| formula | symmetry | theory | result |
|---|---|---|---|
| AuPdHf₄ | P4/mmm, #123 | r2SCAN | reflectivity at 450 nm 51 %; reflectivity at 550 nm 54 %; reflectivity at 633 nm 56 %; reflectivity at 650 nm 55 % |
| Pd₇Ba₂ | R3̄m, #166 | r2SCAN | average partial charge on barium by Bader partitioning 1.24 e; average partial charge on palladium by Bader partitioning -0.36 e |
| Ba₃SiS₅ | I4/mcm, #140 | r²SCAN+rVV10 | hole effective mass in the ab plane 1.1 m_0; c-axis hole effective mass 0.45 m_0 |
| V₈C₂N | C2/m, #12 | r2SCAN | C_abs/V of a small sphere in water (400–700 nm) 11 μm²/μm³; C_abs/V of a small sphere in water (700–1350 nm) 4.1 μm²/μm³ |
| C₁₃H₁₄AgClN₂O₄S₂ | P1̄, #2 | r²SCAN+rVV10 | average atomic basin volume of silver from Bader analysis 21.6 Å^3; average atomic basin volume of carbon from Bader analysis 9.9 Å^3; average atomic basin volume of oxygen from Bader analysis 17.1 Å^3; average atomic basin volume of nitrogen from Bader analysis 12.7 Å^3; average atomic basin volume of hydrogen from Bader analysis 6.0 Å^3; average atomic basin volume of sulfur from Bader analysis 23.7 Å^3 |
| Na₂FrAsS₄ | I4̄2m, #121 | r²SCAN+rVV10 | me* (DOS) 0.88 m_0; effective conduction band density of states (300 K) 2.1e+19 cm⁻³; energy offset of the second conduction band from the first 2.20 eV; effective mass (holes) 1.9 m_0; hole density-of-states effective mass 3.7 m_0; Nv at 300 K 1.8e+20 cm⁻³ |
| C₁₆H₁₆ClMnN₂O₃ | P2₁, #4 | r²SCAN+rVV10 | largest sphere-integrated spin magnetic moment 3.20 Bohr magnetons; average spin splitting in the highest 1 eV of occupied states 0.006 eV; average spin splitting within 1 eV above the conduction band minimum 0.006 eV; energy by which the best altermagnetic configuration is favored over the best non-altermagnetic one -0.1 meV per magnetic atom |
| PuMgRa₂O₆ | Fm3̄m, #225 | r²SCAN+U | modulus of the Pu atomic spin moment with SO coupling 1.95 Bohr magnetons |